First-principles data

With r2SCAN+U, we obtain for Ba1 Cr1 O8 V2 (P3̄m1) a mean atoms-in-molecules (AIM) charge on Ba of 1.69 e, a mean atoms-in-molecules (AIM) charge on Cr of 2.19 e, a mean atoms-in-molecules (AIM) charge on V of 2.28 e and a mean atoms-in-molecules (AIM) charge on O of -1.06 e. Calculations on KYbO2 (P63/mmc) with DFT-r2SCAN yield a mean atoms-in-molecules (AIM) charge on K of 0.81 e, a mean atoms-in-molecules (AIM) charge on Yb of 2.07 e and a mean atoms-in-molecules (AIM) charge on O of -1.44 e.